| Formula | Functional | Remark | Eth (thermochemical, 0 K) [eV] |
|---|---|---|---|
| gas-phase dissociative attachment (e + IrO(OH)2 → OH⁻ + IrO(OH)) | CCSD(T)//ωB97X-D3(BJ) | not checked against measurements | 0.97 |